At the HSE06 on r²SCAN+rVV10 geometries level, a free-standing (100) film of 6 cation layers cut from polar orthorhombic (Pca21) HfO2 (polar axis c, with 2 HF taken up on each face per 25 Å² cell) (remark: not checked against measurements; the bare film is only metastable) shows an energy change from the bare film (per HF taken up, negative if favorable) of -1.846 eV.